[r2SCAN+rVV10] monoclinic HfO₂(001) after amination, with bridge-bonded NH₂ at 3.8 nm⁻² and bridge-bonded OH at 3.8 nm⁻², surface Hf atom (bonded to 6 O; 1.7 Å below the adsorbate-free surface's top heavy atom) beside intact adsorbed Cl2, surface coverage 0.95 nm⁻² (remark: the surface is metastable, as it has a lower form; at best metastable, as a reacted form is lower; a bond of the surface opens): smallest bond length d(Hf–O) = 1.99 Å, longest Hf–O bond length = 2.23 Å